aqueous conversion of [WOCl(OH)4]²⁻ (octahedral, doublet) to [WO2Cl(OH)2]²⁻ (trigonal bipyramidal, doublet), balanced by liquid water by ωB97M-V/SMD//B3LYP-D4 with no outer waters (remark: not checked against measurements) -> standard Gibbs energy change at 25 °C 15.9 kJ/mol
aqueous conversion of [Ce(SO4)(OH)(H2O)7]⁺ (capped square antiprismatic, singlet, ligand bound by 1 sulfuryl O) to [Ce(SO4)(OH)(H2O)6]⁺ (square antiprismatic, singlet, ligand bound by 1 sulfuryl O), balanced by liquid water; ligand, in any protonation state: sulfate by ωB97M-V/SMD//B3LYP-D4 with 12 explicit outer waters and a learned potential's vibrations (remark: not checked against measurements; unsure by about 10 kJ/mol) -> standard Gibbs energy change at 25 °C 4.0 kJ/mol
aqueous conversion of [Pb(C2H7O7P2)(H2O)4]⁺ (distorted pentagonal pyramidal, singlet, ligand bound by 2 phosphoryl O, protonated at alcohol O and phosphoryl O ×3) to [Pb(C2H7O7P2)(H2O)]⁺ (trigonal pyramidal, singlet, ligand bound by 2 phosphoryl O, protonated at alcohol O and phosphoryl O ×3), balanced by liquid water; ligand, in any protonation state: 1-hydroxyethane-1,1-diphosphonate by r²SCAN-D4/SMD//B3LYP-D4 with no outer waters (remark: not checked against measurements) -> standard Gibbs energy change at 25 °C -6.9 kJ/mol
the aqueous conversion of [BaF(H2O)7]⁺ (distorted dodecahedral, singlet) to [BaF(H2O)6]⁺ (pentagonal bipyramidal, singlet), balanced by liquid water by ωB97M-V/SMD//B3LYP-D4 with no outer waters (remark: not checked against measurements) -> standard Gibbs energy change at 25 °C -6.3 kJ/mol
aqueous conversion of [Co(NH2OH)3(H2O)3]²⁺ (octahedral, quartet, ligand bound by 1 O on N and 2 amine N, protonated at O on N ×2 and amine N) to [Co(NH2OH)3(H2O)3]²⁺ (octahedral, quartet, ligand bound by 2 O on N and 1 amine N, protonated at O on N and amine N ×2), ligand, in any protonation state: hydroxylamine by ωB97M-V/SMD//B3LYP-D4 with no outer waters (remark: not checked against measurements) -> standard Gibbs energy change at 25 °C 7.7 kJ/mol
aqueous conversion of [Sn(CH2N5)(CH3N5)(OH)] (distorted trigonal pyramidal, singlet, ligand bound by 2 ring N, protonated at ring N) to [Sn(CH2N5)(CH3N5)(OH)(H2O)] (seesaw, singlet, ligand bound by 2 ring N, protonated at ring N), balanced by liquid water; ligand, in any protonation state: 5-aminotetrazolate by r²SCAN-D4/SMD//B3LYP-D4 with no outer waters (remark: not checked against measurements) -> standard Gibbs energy change at 25 °C 24.3 kJ/mol
aqueous conversion of [Co(C6H4O7)(H2O)3]⁻ (octahedral, singlet, ligand bound by 1 alcohol O and 2 carboxyl O) to [Co(C6H5O7)(OH)(H2O)2]⁻ (octahedral, singlet, ligand bound by 1 alcohol O and 2 carboxyl O, protonated at carboxyl O), balanced by liquid water; ligand, in any protonation state: citrate by ωB97M-V/SMD//B3LYP-D4 with 12 explicit outer waters and a learned potential's vibrations (remark: not checked against measurements; unsure by about 10 kJ/mol) -> standard Gibbs energy change at 25 °C 10.0 kJ/mol
aqueous conversion of [Y(H3SiO4)(OH)(H2O)6]⁺ (square antiprismatic, singlet, ligand bound by 1 O, protonated at O ×3) to [Y(H3SiO4)(OH)(H2O)4]⁺ (octahedral, singlet, ligand bound by 1 O, protonated at O ×3), balanced by liquid water; ligand, in any protonation state: silicate by r²SCAN-D4/SMD//B3LYP-D4 with no outer waters (remark: not checked against measurements) -> standard Gibbs energy change at 25 °C 18.7 kJ/mol
aqueous conversion of [La(NH2OH)(OH)(H2O)6]²⁺ (square antiprismatic, singlet, ligand bound by 1 amine N, protonated at O on N) to [La(NH2O)(H2O)6]²⁺ (dodecahedral, singlet, ligand bound by 1 O on N and 1 amine N), balanced by liquid water; ligand, in any protonation state: hydroxylamine by PBE0-D3(BJ)/SMD//B3LYP-D4 with no outer waters (remark: not checked against measurements) -> standard Gibbs energy change at 25 °C -4.4 kJ/mol
the aqueous conversion of [Hg(C5H7O2)(H2O)3]⁺ (roughly seesaw, singlet, ligand bound by 1 C) to [Hg(C5H7O2)(H2O)2]⁺ (T-shaped, singlet, ligand bound by 1 C), balanced by liquid water; ligand, in any protonation state: acetylacetonate by LC-ωPBE-D3(BJ)/SMD//B3LYP-D4 with no outer waters (remark: not checked against measurements) -> standard Gibbs energy change at 25 °C -0.7 kJ/mol
aqueous conversion of [Mn(C4H3O6)(H2O)3]⁻ (octahedral, sextet, ligand bound by 1 alcohol O and 2 carboxyl O, protonated at alcohol O) to [Mn(C4H4O6)(OH)(H2O)2]⁻ (octahedral, sextet, ligand bound by 2 alcohol OH and 1 carboxyl O, protonated at coordinated alcohol O ×2), balanced by liquid water; ligand, in any protonation state: L-tartrate by r²SCAN-D4/SMD//B3LYP-D4 with no outer waters (remark: not checked against measurements) -> standard Gibbs energy change at 25 °C 7.2 kJ/mol
aqueous conversion of [CeF4(H2O)3]⁻ (distorted capped trigonal prismatic, doublet) to [CeF4(H2O)2]⁻ (octahedral, doublet), balanced by liquid water by ωB97M-V/SMD//B3LYP-D4 with no outer waters (remark: not checked against measurements) -> standard Gibbs energy change at 25 °C -9.6 kJ/mol
the aqueous conversion of [Sn(SO4)(OH)(H2O)2]⁻ (distorted seesaw, singlet, ligand bound by 1 sulfuryl O) to [Sn(SO4)(OH)(H2O)]⁻ (trigonal pyramidal, singlet, ligand bound by 1 sulfuryl O), balanced by liquid water; ligand, in any protonation state: sulfate by r²SCAN-D4/SMD//B3LYP-D4 with no outer waters (remark: not checked against measurements) -> standard Gibbs energy change at 25 °C -8.2 kJ/mol
aqueous conversion of [Hf(C8H4O4)(OH)2(H2O)3] (capped trigonal prismatic, singlet, ligand bound by 2 carboxyl O) to [Hf(C8H4O4)(OH)2(H2O)2] (octahedral, singlet, ligand bound by 2 carboxyl O), balanced by liquid water; ligand, in any protonation state: phthalate by ωB97M-V/SMD//B3LYP-D4 with 12 explicit outer waters and a learned potential's vibrations (remark: not checked against measurements; unsure by about 10 kJ/mol) -> standard Gibbs energy change at 25 °C 5.0 kJ/mol
the aqueous conversion of [Hf(C2H5O2)(OH)(H2O)6]²⁺ (dodecahedral, singlet, ligand bound by 1 alcohol O, protonated at alcohol O) to [Hf(C2H5O2)(OH)(H2O)5]²⁺ (pentagonal bipyramidal, singlet, ligand bound by 1 alcohol O, protonated at alcohol O), balanced by liquid water; ligand, in any protonation state: ethylene glycol by r²SCAN-D4/SMD//B3LYP-D4 with no outer waters (remark: not checked against measurements) -> standard Gibbs energy change at 25 °C -7.6 kJ/mol
aqueous conversion of [Sr(C2HO4)(H2O)6]⁺ (dodecahedral, singlet, ligand bound by 2 carboxyl O, protonated at carboxyl O) to [Sr(C2HO4)(H2O)5]⁺ (pentagonal bipyramidal, singlet, ligand bound by 2 carboxyl O, protonated at carboxyl O), balanced by liquid water; ligand, in any protonation state: oxalate by LC-ωPBE-D3(BJ)/SMD//B3LYP-D4 with no outer waters (remark: not checked against measurements) -> standard Gibbs energy change at 25 °C 6.3 kJ/mol